Computed values

PET-OMat-S (machine-learned potential) gives ordered Sc0.5In0.5N (space group No. 166) a lowest optical phonon at the zone centre (negative if imaginary) of 131.5 cm⁻¹.
rev-vdW-DF2 predicts that a sheet of Mo3Se5Te (space group Cm) (2 layers) (remark: doubtful) has an ionization energy of 4.98 eV.
GGA-PBEsol predicts that the FeCoB2(100) surface (space group No. 31) (thickness t = 9.0 Å) has a net magnetic moment of 0.27 μB/atom.
GGA-PBEsol predicts that the ordered Ge0.5Si0.5C(11-20) surface (space group No. 160) (H-terminated 7.9 Å slab) has an electron affinity of 2.72 eV.